## Zn2V4O9 [P-1, No. 2]
r2SCAN+U results
electron density of states mass: 4.9 m_e
effective density of conduction states at 300 K: 2.7e+20 per cm³
distance to the next conduction band of its spin: 0.01 eV
distance to the conduction bottom of the other spin: 1.22 eV
hole mass: 2.4 m_e
hole density of states mass: 2.5 m_e